Calculated properties

DFT-HSE06 run on aluminum nitride (AlN), lithium on the aluminum site, charge -1, spin 1/2, about C3v symmetry, nucleus: N with 3 Al at 1.89 Å and 1 Li at 2.37 Å, with the most spin finished: ¹⁴N isotropic hyperfine coupling constant = 22.5 MHz, ¹⁴N anisotropic hyperfine constant b (A∥ = a + 2b) = 34.7 MHz, ¹⁴N NQCC = 5.35 MHz, asymmetry of the EFG tensor = 0.00, ∫(ρ↑ − ρ↓) dV over the atom's Voronoi cell = 0.742 electrons, PAW-sphere s spin population of the atom = 0.017 electrons